With GGA-PBEsol, we obtain for MoP2 (space group C2/m) a density of states within about 0.4 eV of the Fermi energy of 0.274 states/eV per atom.

With PBE+D3(BJ), we obtain for B substituting for C (site 2 of 5) in SnC (space group R3m) (20% B) (remark: doubtful) a net spin magnetic moment per cell of 0.289 μB and a highest spin moment of any atom of 0.103 μB.

Calculations on the (010) W2GeSi3 surface (space group Amm2, orthorhombic) (9.2 Å thin film) with SevenNet-l3i5 (machine-learned potential) yield a surface energy σ of 1.62 J/m².

With r2SCAN+D4, we obtain for a two-dimensional (2D) nanosheet of Sb2SeTe2 (space group R3m, rhombohedral) (layer count 3) (remark: doubtful) an IP of 5.35 eV.